First-principles data

- RhTeBr (space group C2/m): PET-OMAD-S+D3(BJ) (machine-learned potential) (remark: doubtful: it relaxed to a cell whose proportions differ from the given one's by over 8%) lowest zone-centre optic mode frequency (negative when imaginary) 83.86 cm-1
- PtCoFe2 (space group #119): SevenNet-l3i5 (machine-learned potential) lowest zone-centre optic mode frequency (negative when imaginary) 109.6 cm-1
- CrTi3N4 (space group #166): DFT (r2SCAN) lowest zone-centre optic mode frequency (negative when imaginary) 162.7 cm-1
- Pt8W (space group #139): EAM (force field) lowest zone-centre optic mode frequency (negative when imaginary) 77.29 cm-1
- Cu6Co (space group #166): MEAM (force field) lowest zone-centre optic mode frequency (negative when imaginary) 48.25 cm-1
- Ni4Pd (space group #139): PET-OMat-S (machine-learned potential) lowest zone-centre optic mode frequency (negative when imaginary) 107.4 cm-1
- Pd8Mn (space group #139): SevenNet-0 (machine-learned potential) lowest zone-centre optic mode frequency (negative when imaginary) 86.16 cm-1
- AlAgZr2 (space group #139): MACE-MPA-0 (machine-learned potential) lowest zone-centre optic mode frequency (negative when imaginary) 118.9 cm-1
- W5Ta (space group #12): PET-MAD-S 1.6 (machine-learned potential) lowest zone-centre optic mode frequency (negative when imaginary) 124.1 cm-1
- Ti5NbCo6 (space group Immm): DFT-PBEsol lowest zone-centre optic mode frequency (negative when imaginary) 78.13 cm-1
- HgCd5Te6 (space group #5): DFT-PBEsol lowest zone-centre optic mode frequency (negative when imaginary) 27.38 cm-1
- Sr2Pd2Bi3 (space group C2/m): DFT-PBEsol lowest zone-centre optic mode frequency (negative when imaginary) 54.68 cm-1
- HfTiS4 (space group C2/m): rVV10 lowest zone-centre optic mode frequency (negative when imaginary) -102.3 cm-1
- MoTaSe4 (space group #6): rVV10 lowest zone-centre optic mode frequency (negative when imaginary) 64.37 cm-1
- ZrHf4S5Se5 (space group #8): rVV10 lowest zone-centre optic mode frequency (negative when imaginary) 37.29 cm-1
- zinc tantalate (space group #44): MACE-MPA-0 (machine-learned potential) lowest zone-centre optic mode frequency (negative when imaginary) 74.20 cm-1
- PdRuAs (space group #216): DFT-PBEsol lowest zone-centre optic mode frequency (negative when imaginary) 212.7 cm-1
- Ni3Co8Fe (space group #162): DFT-PBEsol lowest zone-centre optic mode frequency (negative when imaginary) 110.7 cm-1
- Ag3CuAl2 (space group P4mm): DFT-PBEsol lowest zone-centre optic mode frequency (negative when imaginary) 67.40 cm-1
- Cu4MnSc5 (space group #123): DFT-PBEsol lowest zone-centre optic mode frequency (negative when imaginary) 63.49 cm-1
- Ga6PAs5 (space group C2): PET-OMat-S (machine-learned potential) lowest zone-centre optic mode frequency (negative when imaginary) 72.70 cm-1
- Ag2Au5 (space group #15): DFT-PBEsol lowest zone-centre optic mode frequency (negative when imaginary) 48.61 cm-1
- Ag2Au7 (space group #162): SevenNet-l3i5 (machine-learned potential) lowest zone-centre optic mode frequency (negative when imaginary) 36.24 cm-1
- Ni4Pt5 (space group #139): PET-OMat-S (machine-learned potential) lowest zone-centre optic mode frequency (negative when imaginary) 77.84 cm-1